First-principles data

InGaSe2 (R3m)
functional: PET-OMAD-S (machine-learned potential)
lowest zone-centre optic mode frequency (negative when imaginary): 56.64 cm^-1

TaSnSe2 (P-6m2)
functional: PET-MAD-S 1.6 (machine-learned potential)
volume per atom: 23.8 A^3/atom